First-principles data

LDA predicts that Sn4Ge2Si3C3 (space group Cm) (remark: doubtful: it includes the strain energy of another functional's geometry) has an alloy formation enthalpy from the P3m1 parent compounds Ge2SiC and Sn2SiC of 7.273 meV/atom.